gaseous NiCl2(NMe3)⁺, quartet, in loosely held pieces, cation of: dichloro(trimethylamine)nickel by ωB97X-D3(BJ) => distance between the closest pair of nickel and chlorine atoms 2.040 Å, Ni–N distance 5.392 Å
gaseous NiCl2(py)⁺, doublet, cation of: dichloro(pyridine)nickel by ωB97X-D3(BJ) (remark: a ground state's spin is unsure) => min. Ni-Cl distance (centre to ligand) 2.157 Å, center-to-ligand d<sub>max</sub>(Ni–Cl) 2.207 Å, Ni–N distance 1.940 Å, bond angle ∠(Cl–Ni–Cl) 73 degrees, Cl-Ni-N bond angle (min.) 113 degrees, largest chlorine–nickel–nitrogen bond angle 174 degrees
gaseous NiCl2(NHMe2)⁻, doublet, anion of: dichloro(dimethylamine)nickel by ωB97X-D3(BJ) => min. Ni-Cl distance (centre to ligand) 2.234 Å, center-to-ligand d<sub>max</sub>(Ni–Cl) 2.252 Å, Ni–N distance 2.101 Å, bond angle ∠(Cl–Ni–Cl) 163 degrees, Cl-Ni-N bond angle (min.) 95 degrees, largest chlorine–nickel–nitrogen bond angle 102 degrees